Calculated properties

Within HSE06 on r²SCAN geometries, an In atom (bonded to 6 O; to 5 O without the defect; 3.92 Å from the defect) at an O vacancy (charge +2; the missing O was bonded to 1 In and 3 Zn; nearest metals Zn at 2.0 Å, In at 2.2 Å, Zn at 2.4 Å, Zn at 2.7 Å and Zn at 3.3 Å) in amorphous InGaZnO4 (remark: such values missed their lab check, which had only other elements; a learned potential made the glass; includes a lasting rearrangement of the glass) is found to have a nuclear quadrupole interaction constant C_Q(¹¹⁵In) of 231 MHz.